crystal  space group  theory  formation energy per atom [eV/atom]
La-Cd-Zn compound LaCdZn3  Cmcm, No. 63  r2SCAN  -0.35
BaLa2PtO5  P4/mbm  r2SCAN  -2.90
LiInSiTe4  I-4  r2SCAN  -0.48
schiavinatoite (NbBO4)  -  HSE06  -2.67
sodium nickel technetium oxide (NaNiTc2O6)  C2/m, No. 12  r2SCAN+U  -1.59
uranium molybdenum boride (UMo2B6)  Immm, No. 71  r2SCAN  -0.51
Pb2AlAsO6  R3  r2SCAN+rVV10  -1.90
Pt2SeI2  I-4m2, No. 119  r2SCAN+rVV10  -0.18